Simulation summary

Within r²SCAN, a Na(Pt) center in platinum ditelluride (P-3m1) (1 of 9 replaced) (remark: doubtful: it relaxed to a cell whose proportions differ from the given one's by over 8%) is found to have a substitution energy E_sub of 1.14 eV. Within PET-OMat-S (machine-learned potential), an Y(Sr) center in SrIrZn₂ (R3m) (1 of 8 replaced) is found to have a substitution energy E_sub of -0.39 eV. Within PET-OMat-S (machine-learned potential), Sc substituting for Hf in Hf2MnPd9 (P4/mmm) (1 in 4) is found to have a substitution energy E_sub of 0.17 eV. Within r2SCAN+D3(BJ)-ATM, a Ge(Sn) center in BeSnPAs (I2₁2₁2₁) (1 of 8 replaced) is found to have a substitution energy E_sub of 0.12 eV. Within r²SCAN, a S(Cl) center (2-fold site) in K₂NaIrCl₆ (I4/m) (1 of 18 replaced) is found to have a substitution energy E_sub of 2.12 eV. Within mBEEF, a Pb(Mg) center (14-fold site) in Mg₃La₄Ge (P4/mmm) (1 of 12 replaced) (remark: doubtful: it includes the strain energy of another functional's geometry) is found to have a substitution energy E_sub of -1.41 eV. A Sb(S) center (site 1 of 2) in KIrS₂ (R3m) (1 of 14 replaced) was studied in rVV10 (remark: doubtful: it includes the strain energy of another functional's geometry), where its substitution energy E_sub equals 2.30 eV. A Pb(Sn) center in a sheet of Hf₂SnSe₆ (1 of 4 replaced) was studied in r2SCAN-L (remark: doubtful: it includes the strain energy of another functional's geometry), where its substitution energy E_sub equals 0.91 eV.